Computed values

Crystal  Space group  Case  Method  Remark  Result
FePdF5  Pnna  -  hybrid DFT (HSE06)  -  calculated band-gap energy 3.92 eV
CuBa2NaO4  I4/mmm  compare: mixture  DFT (LDA)  -  calculated LDA band gap 0.73 eV
Ru3TmSi2  P6/mmm  -  DFT (r2SCAN)  4f moments left out; the magnetic order is undecided  total magnetic moment per atom 0.17 μB/atom
SnZn2BaSb  P4/nmm  -  DFT (r2SCAN)  -  heat of formation -0.52 eV atom⁻¹
UNiC2  P4/nmm  -  DFT (r2SCAN)  -  highest magnetic moment on any atom 1.01 Bohr magnetons; net magnetization 0.47 T; absolute value of the spin polarization at EF 38 %
K3PO4  Pmmn  -  DFT-PBE  -  calculated min. direct gap 3.90 eV
SnCa3Te4  R-3m  -  DFT (r2SCAN)  -  heat of formation -1.49 eV atom⁻¹
Co2F7  C222_1  -  r2SCAN+U  -  V/N 11.8 A^3/atom
V3NbO6  P2_1  -  r2SCAN+U  -  total magnetic moment per atom 0.00 μB/atom
HfGaS3  P-3m1  -  r2SCAN+rVV10  -  total magnetic moment per atom 0.00 μB/atom
InRb2AsCl6  Fm-3m  -  hybrid DFT (HSE06)  -  calculated min. direct gap 0.22 eV
NiCsF4  P4/mmm  -  r2SCAN+U  -  heat of formation -2.33 eV atom⁻¹
BeC4O  P3m1  -  DFT-PBE  -  total magnetic moment per atom 0.00 μB/atom
Zn2MgAs2  P-3m1  -  hybrid DFT (HSE06)  -  calculated band-gap energy 0.70 eV
NiScAs  R3m  -  DFT (r2SCAN)  -  heat of formation -1.06 eV atom⁻¹
KF2  I4/mmm  -  DFT (r2SCAN)  -  V/N 16.5 A^3/atom